Compound  Theory  ΔEv (film relative to the substrate) [eV]  ΔEc (film relative to the substrate) [eV]
R-3 Te4O9(0001) on P-3m1 HfS2(0001)  r²SCAN+rVV10 with HSE06 band edges  -0.650  1.12
I-42d CuPN2(101) on Fm-3m PbSe(100)  r²SCAN+rVV10 with HSE06 band edges  -1.49  1.49
monoclinic strontium metaniobate (010) with a cubic boron phosphide (110) overlayer, fit 2  r²SCAN+rVV10 with HSE06 band edges  3.72  1.16
R-3m KLuS2(0001) on Cmcm Ta3N5(001)  r²SCAN+rVV10 with HSE06 band edges  0.112  1.16
orthorhombic lanthanum gallate (001) with a cubic ceria(110) overlayer  r²SCAN+rVV10 with HSE06 band edges  -0.194  -2.22
cubic germanium telluride (110) with a tetragonal hafnium oxide (001) overlayer, fit 2  r²SCAN+rVV10 with HSE06 band edges  -4.45  1.57
F-43m ZnTe(110) on Pnma SrTa2O6(001)  r²SCAN+rVV10 with HSE06 band edges  3.07  0.302
tetragonal CuPN2(110) with a rhombohedral yttrium oxyfluoride (0001) overlayer  r²SCAN+rVV10 with HSE06 band edges  -2.13  1.24
orthorhombic tin monosulfide (100) with a hexagonal lead iodide (0001) [4H polytype] overlayer  r²SCAN+rVV10 with HSE06 band edges  -1.74  -0.772
rhombohedral strontium nitride iodide (0001) with a tetragonal copper gallium diselenide (101) overlayer  r²SCAN+rVV10 with HSE06 band edges  0.648  -0.787
monoclinic tantalum oxynitride (11-1) with a cubic sodium fluoride (100) overlayer  r²SCAN+rVV10 with HSE06 band edges  -2.77  2.99
cubic boron arsenide (110) with a rhombohedral Ba2BiSbO6(11-20) overlayer  r²SCAN+rVV10 with HSE06 band edges  -1.20  -0.256